tetragonal zirconium(IV) silicate (No. 113) by LDA (remark: doubtful: it includes the strain energy of another functional's geometry) → enthalpy of formation -3.3 eV atom⁻¹ [experimental value: ZrSiO4 (phase not stated): formation enthalpy = -2033.4 kJ/mol (298 K)]